Simulation summary

Task: estimate the r²SCAN+rVV10 result for the reaction MoO2Cl2 → MoO2Cl* + Cl* at a full inhibitor layer of hexamethyldisilazane (bound by SiMe3(NHSiMe3) → Si2C6H18N* + ½ H2; 1.7 per nm²), less one molecule per cell, on clean TiN (100) facet (1.78 nm² periodic slab model) (remark: its electronic state is in doubt).
Answer: Bader net atomic charge of the reacting Ti at the saddle point 1.89 e, Bader net atomic charge of the reacting Mo at the saddle point 1.71 e and Bader net atomic charge of the reacting Cl at the saddle point -0.74 e